Calculated properties

When rhombohedral Mg3 S3 Se1 Zn1 (space group R3m) (+1.5% biaxial strain in the (11-20) plane) is calculated with DFT-PBEsol, the lowest optical phonon frequency at Γ (imaginary shown as negative) is 40.15 cm⁻¹, the average ε$_{∞}$ is 4.793 and the n$_{avg}$ (long-wavelength limit, mean over directions) is 2.189.